Computed values

Formula  Symmetry  Theory  Remark  Formation energy referenced to the P4/mmm phases of Ni3Ga2Al and Ni3Ga2In [meV/atom]
Ni6Ga4AlIn  I4/mmm  DFT (LDA)  doubtful: it includes the strain energy of another functional's geometry  22.74